Calculated properties

Y₁₂Fe₆Al (space group Im3̄) by DFT-r2SCAN -> net magnetic moment 0.5 μB/atom